DFT results

RhPt2Bi4(001) surface (#12), 18.2-Å-thick slab | DFT (PBEsol) | electronic density of states near the Fermi level (within about 0.2 eV) 0.536 states/eV per atom
L12 AgCu3(111) surface, 4.3-Å-thick slab | r2SCAN meta-GGA (remark: doubtful) | work function 4.69 eV